Simulation summary

HfO2 (Pca21, #29), Ta_Hf–N_O complex, charge-state-specific ground-state geometry by hybrid DFT (HSE06) (remark: the supercell may bias an open shell's anisotropy; not checked against measurements) → lowest diagonal component of the elastic dipole tensor in its principal axes, for charge state -1 and a Fermi level at the valence band edge (positive if it swells the crystal) -1.9 eV, elastic dipole tensor, middle principal component, q = -1, EF at VBM, positive if the defect expands the lattice 3.5 eV, highest principal component of the elastic dipole tensor, P_max (charge state -1, Fermi level at the valence band maximum, positive for expansion of the host) 4.9 eV
c-Si, Sb_Si–Pt_Si complex, charge-state-specific ground-state geometry by DFT (r2SCAN) (remark: the spin is unsure) → lowest diagonal component of the elastic dipole tensor in its principal axes, for charge state -1 and a Fermi level at the valence band edge (positive if it swells the crystal) -3.0 eV, elastic dipole tensor, middle principal component, q = -1, EF at VBM, positive if the defect expands the lattice 10.9 eV, highest principal component of the elastic dipole tensor, P_max (charge state -1, Fermi level at the valence band maximum, positive for expansion of the host) 11.4 eV
4H-SiC, Si_C–Sc_Si complex, charge-state-specific ground-state geometry by hybrid DFT (HSE06) (remark: not checked against measurements) → lowest eigenvalue of the elastic dipole tensor in charge state 0 (positive for lattice expansion) 13.7 eV, second-largest principal component of the elastic dipole tensor for charge state 0 (positive if the defect expands the lattice) 42.9 eV, maximum eigenvalue of the elastic dipole tensor Pij for q = 0 (positive = expansive) 42.9 eV